DFT results

optB88-vdW//r2SCAN+rVV10 run on a-Si3N4 with an areal density of 4.3 per nm² for NH2 and 4.3 per nm² for NH, reaction N-H* + Ru(dmpd)2 → N-Ru(dmpd)* + Hdmpd (Ru(dmpd)2 = bis(2,4-dimethylpentadienyl)ruthenium) at a full inhibitor layer of acetic acid (bound by AcOH + NH2* → C2H3O2* + NH3; 4.3 per nm²), 1.16 nm² supercell (remark: not checked against measurements; a higher saddle may lie on the way; a spectator ligand has slipped on or left its metal; its edge-sharing tetrahedra may be unusually reactive; one patch of a glass that a learned potential made; the slab has a lower form) finished: apparent activation energy relative to the separated reactants = 2.44 eV, reaction barrier from the adsorbed state = 3.46 eV, shift of the transition-state energy by the inhibitor, inhibited less uninhibited surface, each at its best site = 2.38 eV
HSE06 run on CaAuSn (space group Imm2, No. 44), crystal structure from r²SCAN, cell edges a, b, c in order of increasing length finished: G/A (ballistic) across (001) = 0.206 ×10¹⁵ S/m², G/A (ballistic) across (100) = 0.234 ×10¹⁵ S/m², G/A (ballistic) across (010) = 0.333 ×10¹⁵ S/m², G/A (ballistic) across (110) = 0.275 ×10¹⁵ S/m², G/A (ballistic) across (101) = 0.224 ×10¹⁵ S/m², G/A (ballistic) across (011) = 0.299 ×10¹⁵ S/m²
ωB97M-V/SMD//B3LYP-D4 run on first Si-N hydrolysis intermediate (silicon nitride cluster model Si(NH2)3-NHSiH3, H2SO4-assisted, aqueous), 3 further explicit waters, etchant at 1 mol/L, its parts already together, associative path; at this point: adduct finished: Si-N Wiberg bond order (bond to the leaving group) = 0.80, IAO net charge q(Si) of the central atom = 1.73 e, leaving-nitrogen IAO charge = -1.18 e, bond order (Wiberg) of the new Si–O linkage = 0.45
r²SCAN run on the Si vacancy on Si-terminated C49 ZrSi2(021), ideal cut (remark: not checked against measurements; another, rearranged cut of this plane is lower; this ideal face wouldn't be stable in equilibrium) finished: E_f,eff (300 °C, stoichiometric bulk reference) = 0.37 eV
CCSD(T)//ωB97X-D3(BJ) run on dissociative ionization channel Ag(allyl)(g) + e⁻ → Ag(g) + allyl⁺(g) + 2 e⁻ (remark: not checked against measurements) finished: 0 K thermochemical threshold energy = 9.42 eV
r2SCAN+rVV10 on rev-vdW-DF2 geometries run on adsorbate-free Mo(110) surface, ordered monolayer of the phosphonic acid C12H27O3P (R-PO(OH)2 → RPO3H* + ½ H2, R = dodecyl), 4.09 molecules/nm², 2 per cell (remark: not checked against measurements) finished: average reaction energy per adsorbate (uncoated surface and gas as reference, negative = favourable) = -3.87 eV, work function of the unfunctionalized surface = 4.77 eV
rev-vdW-DF2 run on adsorbed bromine atom on TiSi(210) with Si termination (unit cell with b < c < a) finished: ΔE_ZPE,ads = 0.02 eV, q_ads (Bader) = -0.53 e, change in work function due to adsorption of one adsorbate per 0.97 nm² = 0.46 eV, highest harmonic vibrational frequency of the adsorbate = 178 1/cm
r2SCAN+rVV10 run on bare, unpassivated (110) RuAl, C atom (in C10H8Co; bonded to H, 2 C and Co; one of 8 alike) of reacted CoCp2 (split into C10H8Co (on Ru) and 2 × H (on Ru)), θ = 1.00 nm⁻² (remark: other products may be lower) finished: bonded C–H distance = 1.08 Å, minimum bond distance r_min(C–C) = 1.42 Å, largest bonded C–C distance = 1.47 Å, bonded C–Co distance = 2.03 Å, height relative to the topmost heavy atom of the surface before adsorption = 2.8 Å
rev-vdW-DF2 run on F on Se's site beside a vacancy of Se in the same plane in free-standing monolayer 2H-WSe2 (remark: such values missed their lab check) finished: (-1/-2) thermodynamic transition level above the valence band edge = 2.18 eV, (-1/-2) thermodynamic transition level below the conduction band edge = -0.58 eV, ε(-1/-2) vs. vacuum = -3.13 eV
r²SCAN run on extra ruthenium atom in CH2-bridged organosilicate glass (SiCOH) with a CH2 bridge fraction of 0.25, charge state q = 0, lowest-energy site per supercell, averaged over supercells (remark: not checked against measurements; the glass is a bond-switching model) finished: solution energy referenced to bulk Ru = 4.31 eV, solution energy relative to a free ruthenium atom = -1.96 eV
r2SCAN+rVV10 run on wurtzite cadmium sulphide (space group P6_3mc, No. 186), Ag_Cd finished: nearest-neighbour distance dNN of Ag (neighbour: S), charge 0 = 2.46 Å, Ag off-site displacement, q = 0 = 0.02 Å
r²SCAN run on In-Ga-Zn oxide (amorphous, 5:1:6 metal atomic ratio), O atom (bonded to 2 In and 1 Zn; to 2 In and 2 Zn without the defect; 2.27 Å from the defect) at an O vacancy (charge 0; the missing O was bonded to 1 In, 1 Ga and 1 Zn; nearest metals Zn at 1.5 Å, Ga at 1.7 Å, In at 2.7 Å, Zn at 3.2 Å and Zn at 3.4 Å) (remark: such values missed their lab check; a learned potential made the glass; it may ionize in a larger cell) finished: ¹⁷O quadrupole coupling C_Q (eQV_zz/h) = 4.59 MHz, EFG tensor asymmetry = 0.62
HSE06 run on B2 ScRh (space group Pm-3m, No. 221), r2SCAN lattice parameters and atomic positions finished: ρ₀λ figure of merit in the constant-mean-free-path approximation = 20.6 ×10⁻¹⁶ Ω m²
LAK on r2SCAN geometries run on reduced-density amorphous InGaZnO4 (ρ = 5.24 g cm⁻³), In atom (bonded to 6 O; 3.99 Å from the defect) at an O vacancy (charge 0; the missing O was bonded to 1 Ga and 2 Zn; nearest metals Ga at 1.6 Å, Zn at 1.7 Å, Zn at 2.1 Å, Zn at 2.9 Å and Ga at 3.0 Å) (remark: such values missed their lab check, which had only other elements; a learned potential made the glass; includes a lasting rearrangement of the glass) finished: nuclear quadrupole interaction constant C_Q(¹¹⁵In) = 310 MHz
r2SCAN+rVV10 run on 180° domain wall on the (21-30) plane in wurtzite Ga0.685Sc0.315N, array of kinks spaced 2.5 cells apart on an IDB*, wall moves as the kinks move, one random distribution of the atoms over 216 sites finished: unit-cell edge a of a single domain = 3.287 Å, c (single domain) = 5.211 Å
HSE06-D3(BJ)//r2SCAN+rVV10 with a CCSD(T) cluster correction run on a-SiO2 (4.1 OH/nm²), etch step (*O)3SiCl + HCl(g) → (*O)2SiCl2 + *OH (HCl breaking the Si-O back bond), Si center with bond distances of 1.61, 1.62 and 1.64 Å to O and 2.04 Å to Cl before reaction, 1.64 Å bond cleaved, 1.45 nm² simulation cell (remark: r2SCAN+rVV10 missed its lab check on barriers; one patch of a glass that a learned potential made; one site of one small amorphous model; the reference surface relaxed to a lower form; the surface is metastable, as it has a lower form) finished: activation energy Ea with respect to the adsorbed reactant state = 1.55 eV, ETS (relative to separated reactants) = 1.10 eV, reverse activation energy = 1.63 eV
harmonic transition-state theory on r2SCAN+rVV10//rev-vdW-DF2 run on the reaction cyclo[C(C(CH)(CH3))CHCHC(CH3)(O)CHCH]* + O* → cyclo[C(C(CH)(CH3))CCHC(CH3)(O)CHCH]* + OH* on Ru(10-11) (remark: the same calculation in rev-vdW-DF2 missed its lab check on barriers) finished: log10(kf/s⁻¹) at 200 °C, per site at unit coverages = -3.2, log10(kf/s⁻¹) at 300 °C, per site at unit coverages = -0.4, log10(kf/s⁻¹) at 400 °C, per site at unit coverages = 1.6, common logarithm of the rate constant of the back reaction in s⁻¹ per site, at 300 °C and unit coverages = 0.6
B2GP-PLYP-D3(BJ)//ωB97X-D3(BJ) run on reaction AlH2Cl(g) + e⁻ → AlH2⁺(g) + Cl(g) + 2e⁻ (remark: not checked against measurements) finished: 0 K thermochemical threshold energy = 12.14 eV
scalar-relativistic CCSD(T) run on isolated neutral Fe–Rh diatomic system, lowest-lying state found, measured from the free-atom dissociation limit (remark: not checked against measurements) finished: interatomic potential at 0.7 Å = 543.1 eV, interatomic potential at 0.8 Å = 306.8 eV, interatomic potential at 0.9 Å = 180.0 eV, interatomic potential at 1 Å = 107.2 eV, interatomic potential at 1.1 Å = 63.63 eV, interatomic potential at 1.2 Å = 37.33 eV
optB88-vdW//r2SCAN+rVV10 run on bare Cu(111), reaction Hf(NMe2)4 → Hf(NMe2)3* + NMe2* (Hf(NMe2)4 = tetrakis(dimethylamido)hafnium) at a full inhibitor layer of ethanol (bound by EtOH → C2H5O* + ½ H2; 4.7 per nm²), less one molecule per cell,, 1.48 nm² cell (remark: not checked against measurements; an unconfirmed saddle; the inhibitors move aside, over an unknown barrier) finished: apparent activation energy relative to the separated reactants = -0.09 eV, reaction barrier from the adsorbed state = 0.91 eV
r2SCAN+rVV10 run on cluster of 5 Mo atoms on a MoTe2 monolayer, best structure from the search, no reaction with the substrate (remark: this method missed its lab check; an atom lies within the surface; includes the cost of raising sunken adatoms to the surface) finished: average adatom–adatom binding energy per atom of the cluster, isolated-adatom reference (positive = attractive) = -0.21 eV
r²SCAN run on amorphous In-Zn oxide (In:Zn = 1:2), O atom (bonded to 1 In and 3 Zn; 3.41 Å from the defect) at interstitial H (charge +1; as a hydroxyl; nearest metals Zn at 2.3 Å, In at 2.6 Å, In at 2.8 Å, In at 2.9 Å and Zn at 3.2 Å) (remark: not checked against measurements; a learned potential made the glass; without the cell's charged background, about 0.2 eV higher per unit of positive charge; with the core hole its sign may differ) finished: initial-state O 1s core-level binding energy shift relative to the O average in the defect-free film = 0.45 eV, O 1s BE shift (initial state only, same atom, defective minus pristine) = 0.03 eV
HSE06 on r2SCAN+rVV10 geometries run on 180° ferroelectric domain wall parallel to (010) in the polar orthorhombic (Pca2_1) phase of ZrO2, biaxially strained by -2% in the plane normal to the polar axis, with the tetragonal pattern kept and the polar layers offset by half a cell (remark: not checked against measurements) finished: calculated electronic band gap (of a single domain, on the supercell's k-mesh) = 5.51 eV, calculated electronic band gap (with the walls, on the supercell's k-mesh) = 5.45 eV, VBM shift relative to a single domain = 0.08 eV, CBM relative to the single-domain CBM = 0.02 eV
PBEsol (partly with r2SCAN force constants) + T-matrix and Boltzmann transport run on α-aluminum oxide (space group R-3c, No. 167), Ce_Al, charge state +1, free-carrier scattering neglected, defect concentration 1 × 10²⁰ cm⁻³, directionally averaged (remark: the same calculation in r2SCAN missed its lab check on dopants that give free carriers; the defect's scattering is probably a little low; may not be converged in the phonon mesh) finished: κph at T = 200 K = 36.2 W/(m K), κph at T = 400 K = 18.5 W/(m K), κph at T = 600 K = 13.0 W/(m K)
r2SCAN+rVV10//rev-vdW-DF2 run on reaction Ni(iPr-dad)2* → Ni(CH3CH(CH3)NCHCNCH(CH3)CH3)(iPr-dad)* + H* on Si-terminated NiSi2(111), iPr-dad: 1,4-diisopropyl-1,4-diazabutadiene (remark: this method puts whole depositions too far uphill) finished: reaction energy at infinite separation of the adsorbed species = -2.51 eV
r2SCAN+rVV10 run on single Ru adatom on the Co_0.75Bi_0.25 top layer of Co(0001) (remark: this method missed its lab check on metal adatoms; the adatom is metastable, as it's lower once it enters or rearranges the surface; the added element's arrangement is assumed) finished: Ead, free-atom reference (negative for exothermic adsorption) = -4.568 eV
a collision-limit estimate on r2SCAN-D4//PBE0-D3(BJ) run on gas-phase reaction SiCl(NMe2)3 → SiCl(NMe2)2 + NMe2 (remark: not checked against measurements) finished: upper-bound log10 k(p→∞) at 200 °C, with k in s⁻¹ = -20.8, upper-bound log10 k(p→∞) at 300 °C, with k in s⁻¹ = -13.6, upper-bound log10 k(p→∞) at 400 °C, with k in s⁻¹ = -8.6
PW6B95-D3(BJ)//ωB97X-D3(BJ) run on gas-phase insertion reaction of SiF2 with Al(CH3)2Cl giving Al(SiF2CH3)(CH3)Cl finished: heat of reaction ΔH at 298 K = -129.0 kJ/mol
r2SCAN+rVV10 run on substitutional tellurium at the Hf site in the 180° polarization domain wall lying on (010) in Pca2_1 Hf0.5Zr0.5O2, Pbca-type DW (tetragonal-mode reversal, no polar-layer shift), alternating (001) cation planes, charge state 0, defect site (0, 0, 0) of the nonpolar parent, 53 Å² of DW per defect, DW migration with O crossing the cation plane (remark: not checked against measurements) finished: easier-direction activation barrier for a domain-wall step across the defect = 0.754 eV, energy barrier for the domain wall to step through the defect in the harder direction = 0.923 eV, overall migration barrier of the domain wall past the defect in the easier direction = 0.914 eV, highest overall energy barrier for domain-wall motion past the defect in the harder direction = 0.943 eV, energy barrier for moving the defect-free domain wall over the same wall area = 0.743 eV
HSE06-D3(BJ)//r2SCAN+rVV10 run on Si(111), with one H on each top Si atom, etch step (*Si)SiI3 → *SiI + SiI2(g) (SiI2 leaving), 1.15 nm² cell (remark: its k-points omit Γ, so the gap may be too wide) finished: bottom of the slab's unoccupied states relative to vacuum at the end of the step, with any evolved gas removed = -3.61 eV
B2GP-PLYP-D3(BJ)//ωB97X-D3(BJ) run on gaseous Zr(SH), name: (sulfanyl)zirconium (remark: not checked against measurements; a ground state's spin is unsure; the neutral has a lower form) finished: vertical ionization energy = 6.37 eV, adiabatic ionization potential = 6.28 eV, EA (adiabatic, to the rearranged anion) = 2.76 eV
r²SCAN run on B-doped wurtzite AlN with B on 16.7% of cation sites, (0001) film, equibiaxial strain -1%, one SQS realization, cell contents Al40B8N48 (remark: not checked against measurements) finished: c-axis longitudinal acoustic velocity with piezoelectric stiffening = 11.04 km s⁻¹